Simulation summary

CaAuAs (P-6m2), under uniaxial strain of +4.5% in the [1-100] direction, other dimensions fixed
functional: hybrid DFT (HSE06)
calculated energy gap: 0.00 eV

Ba4Hf3PbO12 (P4/mmm)
functional: DFT-PBEsol
calculated E_g (direct): 1.457 eV